Compound	Symmetry	Method	V/N [Å^3/atom]
As1 F6 K2 Rb1	Fm3̄m	HSE06	20.2